Calculated properties

- monoclinic LaHO2 in P21/m: mBEEF formation energy from the elements -2.84 eV atom⁻¹
- MgZr4Zn in P4/mmm: DFT (PBEsol) formation energy from the elements -0.09 eV atom⁻¹
- trigonal magnesium lead sulfide (MgPb2S3) in P-3m1: r2SCAN meta-GGA formation energy from the elements -0.96 eV atom⁻¹
- cubic intermetallic ZnCu in Fd-3m: SevenNet-0 (machine-learned potential) formation energy from the elements -0.06 eV atom⁻¹ [experimental value: ZnCu (Pm-3m): formation enthalpy -23 kJ/mol]
- monoclinic SnAuAgSrS4 in C2: DFT-LDA (remark: doubtful: it includes the strain energy of another functional's geometry) formation energy from the elements -0.76 eV atom⁻¹
- monoclinic intermetallic Zr2IrZn in P21/m: OFR2 (remark: doubtful: it includes the strain energy of another functional's geometry) formation energy from the elements -0.66 eV atom⁻¹
- tetragonal intermetallic BaRhIrSn2 in P4/nmm: vdW-DF-cx (remark: doubtful: it includes the strain energy of another functional's geometry) formation energy from the elements -0.51 eV atom⁻¹
- monoclinic tin platinum sulfide (Sn2PtS6) in C2/m, sheet, 1L nanosheet: r2SCAN+D3(BJ) formation energy from the elements -0.52 eV atom⁻¹